Relaxed structures from a DFT study of these cases:
- C on Ga's site with added H near the interface of Al2O3 on GaN(0001)
- C on Ga's site near the interface of Al2O3 on GaN(0001)

They can include metastable forms and reference structures, such as a clean host or a free molecule. Learned potentials proposed many of the starting structures, and made any amorphous part.

A periodic cell (Al52Ga75H4N75O79), relaxed in r2SCAN:
285
Lattice="11.4785 0 0 -0.4415 11.47 0 -0.3313 -0.3754 23.6772" pbc="T T T"
N 7.878 5.494 0.022
N 0.815 10.086 0.025
N 8.756 2.454 0.08
N 2.542 4.008 0.067
N 10.97 4.791 0.109
N 6.982 8.549 0.141
N 6.555 0.17 0.21
N 0.351 1.693 0.162
N 4.768 6.261 0.163
N 1.702 7.066 0.24
N 3.928 9.359 0.205
N 9.173 10.896 0.246
N 10.064 7.834 0.266
Ga 5.18 1.482 0.667
Ga 2.174 2.197 0.682
Ga 10.487 3.016 0.747
Ga 7.372 3.738 0.661
Ga 4.326 4.47 0.745
Ga 2.562 10.626 0.743
Ga 8.314 0.732 0.825
Ga 1.238 5.25 0.792
Ga 9.591 6.011 0.79
Ga 6.572 6.75 0.772
Ga 3.496 7.568 0.823
Ga 0.357 8.359 0.826
Ga 5.693 9.83 0.827
Ga 10.983 11.342 0.775
Ga 8.705 9.087 0.861
N 5.195 1.465 2.643
N 2.123 2.228 2.638
N 8.284 0.715 2.745
N 10.498 3.002 2.688
N 7.395 3.75 2.651
N 4.315 4.511 2.698
N 1.232 5.287 2.727
N 9.61 6.04 2.732
N 6.532 6.808 2.722
N 2.544 10.643 2.698
N 10.958 11.399 2.714
N 3.44 7.579 2.752
N 0.358 8.35 2.754
N 8.724 9.109 2.778
N 5.655 9.877 2.754
Ga 3.437 0.965 3.32
Ga 0.359 1.737 3.316
Ga 8.726 2.506 3.348
Ga 5.643 3.237 3.326
Ga 2.554 4.001 3.344
Ga 6.51 0.207 3.362
Ga 10.941 4.779 3.368
Ga 7.841 5.521 3.352
Ga 4.766 6.295 3.36
Ga 1.674 7.066 3.395
Ga 10.059 7.827 3.379
Ga 6.959 8.591 3.401
Ga 3.874 9.377 3.364
Ga 0.795 10.133 3.393
Ga 9.173 10.906 3.361
N 6.501 0.215 5.309
N 3.423 0.987 5.265
N 0.349 1.775 5.252
N 8.725 2.507 5.298
N 5.634 3.261 5.28
N 2.542 4.029 5.294
N 10.929 4.805 5.312
N 7.833 5.554 5.297
N 4.751 6.332 5.31
N 1.653 7.079 5.336
N 10.053 7.848 5.318
N 6.949 8.625 5.339
N 3.856 9.392 5.308
N 0.769 10.15 5.339
N 9.154 10.916 5.291
Ga 11.359 0 5.9
Ga 8.276 0.718 5.946
Ga 5.175 1.488 5.946
Ga 2.105 2.247 5.943
Ga 10.491 3.021 5.942
Ga 7.395 3.776 5.94
Ga 4.309 4.542 5.921
Ga 8.735 9.131 5.947
Ga 2.541 10.685 5.944
Ga 1.214 5.29 5.971
Ga 9.593 6.071 5.962
Ga 6.522 6.835 5.954
Ga 3.418 7.611 5.951
Ga 0.332 8.368 5.997
Ga 5.614 9.905 5.969
N 11.292 0.163 7.778
N 8.264 0.714 7.896
N 5.18 1.518 7.896
N 2.111 2.256 7.901
N 10.455 3.081 7.89
N 7.38 3.78 7.885
N 4.308 4.573 7.867
N 1.208 5.228 7.934
N 9.529 6.052 7.901
N 6.525 6.87 7.903
N 3.417 7.634 7.905
N 0.281 8.024 7.91
N 8.737 9.145 7.889
N 5.587 9.923 7.924
N 2.59 10.76 7.857
Ga 6.499 0.247 8.548
Ga 0.311 1.859 8.545
Ga 8.711 2.501 8.51
Ga 5.621 3.292 8.505
Ga 2.574 4.014 8.534
Ga 4.757 6.362 8.491
Ga 6.959 8.684 8.517
Ga 9.212 10.926 8.51
Ga 3.445 1.018 8.6
Ga 10.865 4.842 8.565
Ga 7.804 5.553 8.556
Ga 1.721 6.986 8.564
Ga 9.958 7.818 8.61
Ga 3.786 9.436 8.565
Ga 0.852 10.74 8.732
N 0.271 9.052 9.014
N 5.597 3.302 10.438
N 4.754 6.391 10.421
N 6.488 0.292 10.504
N 0.319 1.872 10.549
N 8.701 2.511 10.452
N 2.589 4.059 10.494
N 10.832 4.835 10.543
N 7.772 5.561 10.524
N 6.981 8.745 10.461
N 3.754 9.463 10.542
N 9.257 10.945 10.481
N 3.388 0.99 10.588
N 1.692 7.048 10.558
N 9.955 7.751 10.586
Ga 0.112 -0.073 10.763
Ga 0.304 8.378 10.851
Ga 1.181 5.27 11.014
Ga 6.498 6.93 11.026
Ga 8.312 0.716 11.134
Ga 10.416 3.032 11.118
Ga 7.354 3.757 11.057
Ga 4.354 4.619 11.065
Ga 3.443 7.641 11.113
Ga 8.799 9.19 11.134
Ga 5.598 9.977 11.056
Ga 5.152 1.561 11.175
Ga 2.098 2.312 11.173
Ga 9.488 6.05 11.303
Ga 2.451 10.709 11.332
O 0.687 10.013 11.783
H 8.337 0.686 12.676
O 1.041 5.053 12.837
O 6.554 7.394 12.805
O 7.282 3.392 12.889
O 4.708 4.75 12.94
O 3.864 7.531 12.918
O 5.399 10.007 12.908
O 4.873 1.87 12.978
O 1.832 2.547 13.019
O 9.105 8.98 12.998
O 10.319 3.048 13.054
O 8.967 6.125 13.179
O 2.632 11.012 13.283
O 0.163 7.817 13.467
Al 8.101 7.666 13.621
Al 0.425 3.618 13.747
Al 5.579 3.295 13.752
Al 5.309 8.348 13.818
O 0.029 0.314 13.886
Al 8.686 2.865 13.871
Al 3.999 6.068 13.916
Al 0.815 6.344 14.006
Al 4.268 10.87 13.966
Al 10.509 8.913 14.311
Al 1.159 11.172 14.339
Al 2.741 2.466 14.526
O 8.604 1.284 14.785
O -0.357 5.195 14.838
O 2.429 6.126 14.786
Al 9.284 5.69 14.936
O 6.978 8.523 14.868
Al 10.194 0.403 15.026
O 4.089 3.524 15.044
O 4.324 9.415 15.01
O 5.084 6.812 15.061
O 5.26 0.57 15.158
O 6.61 2.921 15.243
O 8.952 3.954 15.191
O 9.589 7.546 15.226
O 1.264 3.218 15.329
O 0.671 9.743 15.295
O 9.433 10.157 15.294
O 2.326 0.959 15.501
Al 6.944 1.134 15.581
O 7.514 5.847 15.741
Al 7.941 9.555 15.966
Al 6.495 7.24 16.148
Al 7.478 4.111 16.331
O 7.03 10.953 16.417
O 10.791 1.312 16.456
Al 2.424 6.448 16.525
Al -0.161 4.971 16.613
Al 0.995 1.972 16.661
Al 4.081 9.123 16.69
Al 4.604 0.86 16.788
Al 4.368 3.932 16.757
O 2.568 8.198 16.812
O 0.767 6.362 16.943
Al 0.993 9.132 16.916
O 9.73 5.731 17.052
Al 9.595 7.527 17.149
O 7.943 8.226 17.149
O 6.239 1.424 17.301
O 3.821 2.352 17.382
O 5.954 4.43 17.417
O 3.272 5.192 17.429
O 5.313 7.991 17.357
O 10.809 8.825 17.441
O 0.01 3.453 17.509
O 4.009 10.713 17.526
Al 9.86 2.297 17.732
O 8.611 3.588 17.73
Al 7.259 0.244 18.006
O 8.785 0.95 18.334
O 1.591 1.428 18.293
O 1.606 9.842 18.486
Al 9.095 5.089 18.686
O 9.76 7.262 19.05
Al 3.312 2.307 19.113
Al 5.095 7.635 19.076
Al 10.313 9.226 19.14
Al 5.912 4.598 19.239
O 6 10.761 19.246
Al 1.58 -0.066 19.268
O -0.575 10.956 19.3
O 10.596 2.112 19.404
Al 0.33 3.4 19.41
O 2.143 3.695 19.367
Al 2.948 5.313 19.383
O 4.674 5.975 19.434
O 3.788 8.787 19.434
O 8.729 10.061 19.355
Al 4.18 10.612 19.43
O 10.741 4.903 19.467
O 1.712 6.634 19.46
Al 9.913 0.44 19.609
O 3.492 0.554 19.639
O 4.826 3.249 19.715
O 7.586 5.11 19.676
Al 1.986 8.428 19.673
Al -0.163 6.635 19.807
O 6.529 8.033 19.935
Al 7.171 9.608 19.854
O 0.182 8.485 20.111
O 1.628 -0.31 21.146
O 9.303 0.611 21.322
O 6.759 2.077 21.305
O 0.537 3.553 21.318
O 3.063 5.123 21.31
O 4.049 10.588 21.358
O 3.383 2.265 21.501
O 5.84 4.769 21.51
O 10.822 6.296 21.549
O 2.091 8.635 21.489
Al 5.27 2.929 21.568
O 8.994 3.835 21.565
O 7.27 9.718 21.619
Al 3.21 0.427 21.688
Al 7.638 5.11 21.655
O 8.051 6.892 21.706
O 4.858 7.621 21.741
O 10.051 9.25 21.718
Al 0.509 9.56 21.768
Al 8.37 2.118 21.876
Al 2.24 3.634 21.867
Al 10.633 4.504 21.91
Al 6.659 8.038 21.895
Al 4.5 5.88 21.985
Al 3.706 8.977 22.043
Al 9.659 7.51 22.117
Al 8.784 10.468 22.105
H 0.004 1.304 22.818
H 6.248 -0.244 22.867
H 1.373 6.72 22.897
N 3.117 0.509 23.639
N 5.271 2.863 23.617

A periodic cell (Al52Ga75H4N75O79), relaxed in r2SCAN:
285
Lattice="11.4785 0 0 -0.4415 11.47 0 -0.3313 -0.3754 23.6772" pbc="T T T"
N 7.858 5.509 0.035
N 0.796 10.096 0.035
N 8.737 2.469 0.097
N 2.525 4.018 0.055
N 10.949 4.801 0.128
N 6.961 8.566 0.148
N 6.535 0.182 0.216
N 0.331 1.703 0.173
N 4.748 6.275 0.177
N 1.682 7.076 0.248
N 3.907 9.37 0.2
N 10.039 7.85 0.29
N 9.153 10.913 0.257
Ga 5.158 1.493 0.668
Ga 2.155 2.21 0.683
Ga 7.351 3.751 0.674
Ga 4.305 4.479 0.748
Ga 2.544 10.636 0.748
Ga 8.291 0.745 0.837
Ga 10.469 3.024 0.765
Ga 1.226 5.256 0.796
Ga 9.57 6.023 0.807
Ga 6.553 6.765 0.781
Ga 3.476 7.582 0.829
Ga 0.338 8.368 0.837
Ga 5.669 9.843 0.831
Ga 10.964 11.352 0.786
Ga 8.681 9.106 0.877
N 5.178 1.469 2.646
N 2.103 2.236 2.643
N 10.482 3.004 2.705
N 7.378 3.755 2.662
N 4.295 4.515 2.704
N 1.216 5.291 2.731
N 9.593 6.042 2.748
N 6.514 6.814 2.732
N 2.528 10.648 2.704
N 10.941 11.401 2.725
N 8.266 0.72 2.757
N 3.422 7.585 2.757
N 0.339 8.353 2.764
N 8.705 9.114 2.794
N 5.636 9.881 2.758
Ga 3.42 0.971 3.32
Ga 0.344 1.737 3.328
Ga 5.624 3.241 3.33
Ga 6.49 0.21 3.368
Ga 8.708 2.51 3.359
Ga 2.535 4.007 3.356
Ga 10.929 4.782 3.378
Ga 7.821 5.524 3.361
Ga 4.747 6.299 3.365
Ga 1.656 7.069 3.401
Ga 10.042 7.83 3.391
Ga 6.938 8.596 3.411
Ga 3.857 9.38 3.372
Ga 0.781 10.133 3.398
Ga 9.155 10.911 3.374
N 6.484 0.211 5.316
N 3.41 0.992 5.264
N 0.333 1.761 5.269
N 8.708 2.503 5.31
N 5.618 3.261 5.285
N 2.522 4.032 5.307
N 10.92 4.798 5.323
N 7.813 5.548 5.305
N 4.732 6.329 5.315
N 1.634 7.081 5.34
N 10.035 7.838 5.334
N 3.842 9.387 5.314
N 0.759 10.142 5.343
N 9.138 10.912 5.306
N 6.931 8.623 5.35
Ga 11.348 -0.02 5.909
Ga 5.162 1.487 5.947
Ga 2.091 2.247 5.948
Ga 10.478 3.014 5.948
Ga 4.294 4.538 5.929
Ga 2.532 10.688 5.939
Ga 8.256 0.713 5.954
Ga 7.376 3.77 5.95
Ga 1.2 5.301 5.999
Ga 9.575 6.053 5.959
Ga 6.502 6.831 5.96
Ga 3.396 7.605 5.959
Ga 0.314 8.365 6.01
Ga 8.717 9.124 5.957
Ga 5.595 9.903 5.984
N 11.291 0.088 7.798
N 2.595 10.778 7.842
N 8.243 0.705 7.907
N 5.178 1.518 7.896
N 2.096 2.252 7.907
N 10.45 3.052 7.897
N 7.367 3.763 7.898
N 4.298 4.562 7.875
N 9.51 6.003 7.898
N 6.507 6.857 7.908
N 3.383 7.619 7.908
N 0.182 8.033 7.924
N 8.709 9.131 7.901
N 5.565 9.917 7.942
N 1.198 5.251 7.963
Ga 0.3 1.819 8.538
Ga 8.702 2.488 8.522
Ga 5.608 3.281 8.519
Ga 2.556 4.019 8.534
Ga 4.733 6.356 8.495
Ga 6.931 8.67 8.526
Ga 9.172 10.915 8.512
Ga 6.474 0.242 8.571
Ga 3.447 1.016 8.586
Ga 10.868 4.816 8.578
Ga 7.781 5.534 8.563
Ga 1.685 7.042 8.641
Ga 9.902 7.757 8.583
Ga 3.744 9.42 8.566
Ga 0.867 10.691 8.736
N 0.676 8.914 9.058
N 4.759 6.375 10.423
N 6.464 0.291 10.542
N 0.307 1.834 10.536
N 8.702 2.485 10.465
N 5.596 3.279 10.459
N 2.6 4.02 10.492
N 7.781 5.545 10.533
N 9.965 7.755 10.543
N 6.978 8.723 10.466
N 3.747 9.425 10.534
N 9.255 10.923 10.476
N 3.396 0.947 10.566
N 10.833 4.806 10.56
Ga 0.116 -0.116 10.742
N 1.696 6.968 10.662
Ga 0.311 8.318 10.921
Ga 6.501 6.909 11.042
Ga 5.585 9.951 11.043
Ga 2.103 2.259 11.11
Ga 10.417 3.002 11.133
Ga 7.36 3.737 11.057
Ga 4.356 4.607 11.068
Ga 1.186 5.194 11.063
Ga 3.445 7.611 11.138
Ga 8.795 9.173 11.132
Ga 8.304 0.693 11.154
Ga 5.105 1.562 11.214
Ga 9.504 6.044 11.298
Ga 2.433 10.659 11.304
O 0.636 9.993 11.812
H 8.356 0.62 12.693
O 6.612 7.351 12.824
O 1.901 2.398 12.947
O 7.291 3.332 12.882
O 4.782 4.794 12.921
O 1.047 4.889 12.884
O 3.916 7.52 12.932
O 5.446 9.949 12.887
O 4.654 2.027 13.026
O 9.153 8.96 12.984
O 10.362 2.969 13.081
O 9.03 6.11 13.184
O 2.692 10.872 13.207
O 0.168 7.716 13.389
Al 8.157 7.652 13.643
Al 0.551 3.365 13.73
Al 5.613 3.354 13.773
Al 5.366 8.32 13.814
Al 8.713 2.867 13.896
Al 4.042 6.057 13.927
Al 4.311 10.787 13.949
Al 0.831 6.249 13.977
O 0.254 0.426 14.173
Al 3.032 2.301 14.321
Al 10.581 8.879 14.284
Al 1.336 11.078 14.427
O 8.666 1.292 14.796
O 2.454 6.105 14.765
O -0.29 5.215 14.949
Al 9.354 5.691 14.95
O 7.016 8.541 14.86
O 5.444 0.52 15.006
O 4.145 3.579 15.026
O 4.383 9.38 15.012
Al 10.271 0.454 15.116
O 5.113 6.8 15.09
O 6.663 2.944 15.23
O 8.962 3.982 15.194
O 9.608 7.569 15.216
O 1.423 2.949 15.258
O 0.721 9.599 15.274
O 9.49 10.192 15.261
O 2.914 0.757 15.373
Al 6.997 1.139 15.572
O 7.556 5.895 15.761
Al 7.984 9.6 15.937
Al 6.522 7.279 16.163
Al 7.468 4.165 16.319
O 10.705 1.495 16.544
Al 2.504 6.512 16.477
O 7.114 10.992 16.459
Al 4.47 0.848 16.553
Al 4.335 3.946 16.747
Al -0.096 5.221 16.703
Al 4.147 9.164 16.699
Al 0.89 2.197 16.768
O 0.788 6.723 16.843
O 2.691 8.215 16.82
Al 0.972 8.875 16.903
O 9.758 5.809 17.076
O 7.938 8.284 17.143
O 6.155 1.419 17.21
Al 9.557 7.587 17.155
O 3.809 2.371 17.351
O 5.925 4.468 17.399
O 3.193 5.196 17.424
O 5.356 8.02 17.38
O 0.225 3.708 17.53
O 10.741 8.876 17.459
O 4.015 10.75 17.491
O 8.583 3.708 17.748
Al 9.68 2.338 17.788
Al 7.158 0.29 18.004
O 1.581 1.421 18.216
O 8.657 1.028 18.446
O 1.558 9.781 18.459
Al 9.077 5.232 18.727
Al 3.336 2.306 19.067
O 9.698 7.238 19.074
Al 5.086 7.656 19.089
Al 10.305 9.302 19.143
Al 1.58 -0.076 19.204
Al 5.894 4.616 19.221
O 10.589 2.187 19.337
O 5.962 10.784 19.256
O -0.592 11.021 19.282
Al 0.324 3.479 19.426
O 2.16 3.675 19.434
Al 2.926 5.325 19.394
O 4.648 5.99 19.415
O 3.77 8.803 19.439
O 8.72 10.11 19.389
Al 4.146 10.634 19.397
O 10.717 4.952 19.496
O 1.658 6.633 19.453
Al 9.892 0.492 19.621
O 3.441 0.558 19.618
O 4.832 3.252 19.709
O 7.549 5.156 19.695
Al 1.962 8.435 19.675
Al -0.208 6.675 19.866
O 6.517 8.07 19.949
Al 7.151 9.652 19.863
O 0.136 8.503 20.119
O 1.608 -0.313 21.127
O 9.32 0.657 21.342
O 6.746 2.086 21.322
O 0.509 3.583 21.324
O 3.042 5.154 21.316
O 4.017 10.606 21.348
O 3.395 2.269 21.521
O 5.812 4.781 21.527
O 2.063 8.631 21.489
Al 5.255 2.937 21.575
O 8.969 3.86 21.576
O 10.793 6.322 21.591
O 7.252 9.755 21.631
Al 3.181 0.436 21.683
Al 7.606 5.133 21.669
O 8.027 6.916 21.724
O 4.84 7.635 21.742
O 10.032 9.274 21.74
Al 2.233 3.64 21.842
Al 0.49 9.577 21.779
Al 8.352 2.143 21.898
Al 10.606 4.524 21.936
Al 6.639 8.069 21.9
Al 4.481 5.896 22.003
Al 3.682 8.993 22.033
Al 9.627 7.539 22.147
Al 8.771 10.5 22.113
H -0.024 1.313 22.829
H 6.233 -0.232 22.873
H 1.354 6.732 22.906
N 3.092 0.517 23.642
N 5.256 2.875 23.63
